PdSiBr8 (space group P-1, #2) by r2SCAN+rVV10 => ρ_calc 4.30 g cm⁻³, formation energy with respect to competing phases 25 meV per atom, cohesive energy per atom 2.67 eV/atom
Eu-Mg compound EuMg (space group Cmcm, #63) by PBE => largest site-resolved magnetic moment 7.02 μB, J_s 0.00 T, absolute DOS spin polarization at E_F 0.0 %, energy of the lowest non-ferromagnetic order relative to the ferromagnetic state -8 meV per magnetic atom